Formula; Symmetry; System; Method; Remark; Result
hexagonal Rb2K4SbBi; P-6m2; -; PET-OMat-S (machine-learned potential); -; "shear modulus (Hill average) 5.00 GPa; Young's modulus (Hill average) 12.78 GPa; elastic constant C11 17.56 GPa; elastic constant C12 9.50 GPa; elastic constant C13 2.04 GPa; elastic constant C33 24.12 GPa"
orthorhombic SrPdPt2O6; Cmmm; substitutional Bi impurity at the Pd site, 1 in every 4 substituted; GGA-PBEsol; -; density of states within about 0.4 eV of the Fermi level 0.229 states/eV per atom
rhombohedral NbMoSe4; R3m; -; rVV10; -; density of states within about 0.4 eV of the Fermi level 0.431 states/eV per atom
monoclinic HfV2SnS8; Pm; -; HSE06+D3(BJ); doubtful: it includes the strain energy of another functional's geometry; formation energy -1.12 eV/atom
triclinic Ti2Ta4Nb; P-1; neutral Ta on the Ti site, 35 atoms per supercell; HSE06 hybrid DFT; -; density of states within about 0.4 eV of the Fermi level 1.036 states/eV per atom
rhombohedral InGaAl3Sb5 (11-20); R3m; 4.4 Å thin film; DFT-LDA; doubtful: it includes the strain energy of another functional's geometry; surface energy 0.57 J/m2
tetragonal La2NiAu3Ge4; P-4m2; neutral Ge-site vacancy (site 1 of 3), 30 atoms per supercell; r2SCAN meta-GGA; -; density of states within about 0.4 eV of the Fermi level 0.490 states/eV per atom
rhombohedral HfNiSi; R-3m; neutral Ni-site vacancy (7-fold site), 36 atoms per supercell, pure elements as reference; r2SCAN meta-GGA; -; formation energy 1.55 eV
Pt4Pd4Bi; I4/mmm; -; r2SCAN meta-GGA; -; formation energy -0.11 eV/atom
tetragonal Mg4RhCu (100); I422; 12.6 Å thin film; rMS-RPBEl; -; theoretical band gap 0.00 eV
trigonal BaSrPd2Zn2; P-3m1; neutral Pd-site vacancy, 24 atoms per supercell, pure elements as reference; HSE06 hybrid DFT; doubtful: it includes the strain energy of another functional's geometry; formation energy 1.74 eV
tetragonal Sc4CoNi3 (110); P4/mmm; 8.8 Å thin film; r2SCAN meta-GGA; doubtful; work function 3.66 eV